Simulation summary

Calculations on Ga-site Zn in GaBPAs (No. 160) (biaxially strained by -1.2% in the ordered crystal's own (0001) plane, 1 out of 7) with WC (remark: doubtful: it includes the strain energy of another functional's geometry) yield a substitution energy of 0.23 eV.
With SOGGA, we obtain for C-site B in SnSi3CGe3 (No. 25) (1-in-4 replacement) (remark: doubtful: it includes the strain energy of another functional's geometry) a substitution energy of -0.99 eV.
Calculations on Cd substituting for Mg in Mg2Cu3P (P63/mmc) (1 in 12) with r2SCAN yield a substitution energy of 0.66 eV.
Calculations on Mg substituting for Si (site 2 of 7) in Si7C (Pm) (1 in 28) with OFR2 (remark: doubtful: it includes the strain energy of another functional's geometry) yield a substitution energy of 1.18 eV.
Calculations on O substituting for N in Sc4SnBiN2 (P-6m2) (1 in 8) with SevenNet-l3i5 (machine-learned potential) yield a substitution energy of -1.96 eV.
With PBEsol, we obtain for Si substituting for Ge in Fe4IrCoGe2 (P-4m2) (1 in 8) a substitution energy of -0.91 eV.
Calculations on P substituting for Se (site 2 of 2) in ZrSe2 (P63/mmc) (1 in 24) with HSE06+D3(BJ) (remark: doubtful: it includes the strain energy of another functional's geometry) yield a substitution energy of 1.87 eV.
Calculations on Pb substituting for Nb in Ba2LaNbO6 (C2/m) (1 in 4) with r2SCAN+rVV10 yield a substitution energy of 8.97 eV.
Calculations on As-site Si in In4NPAs2 (No. 111) (1-in-8 replacement) with HSE06 yield a substitution energy of 1.94 eV.
Calculations on Hf-site Zr (site 1 of 2) in Hf4C2AsTe (No. 187) (1-in-16 replacement) with PBEsol yield a substitution energy of -0.18 eV.
With r2SCAN, we obtain for Zn-site Fe (next to 1 Se and 3 Te) in MgZn3Se2Te2 (No. 156) (1-in-12 replacement) (remark: doubtful: the run may have ended in a false, metastable or unconverged electronic or spin state) a substitution energy of 1.47 eV.
With HSE06, we obtain for Zn-site Ga in Sc4Ir2PdZn (No. 166) (1-in-4 replacement) a substitution energy of -0.22 eV.
With r2SCAN+rVV10, we obtain for In-site Zn (site 4 of 5) in In5AlAs3Sb3 (No. 6) (1-in-10 replacement) a substitution energy of 0.53 eV.
Calculations on Ru-site Ir (next to 3 Sb and 6 U) in URuSb (No. 189) (1-in-9 replacement) with SevenNet-l3i5 (machine-learned potential) yield a substitution energy of -0.72 eV.
With MACE-MPA-0 (machine-learned potential), we obtain for H substituting for O (site 2 of 4) in Na4GeO4 (P-1) (1 in 16) a substitution energy of 4.14 eV.
Calculations on S-site P (site 1 of 2) in Y4CS3 (No. 139) (1-in-12 replacement) with PBEsol yield a substitution energy of 1.10 eV.